DFT results

With LAK, we obtain for the (100) γ-P3N5 surface (6.5 Å thick film) an E_vac − E_F of 6.8 eV.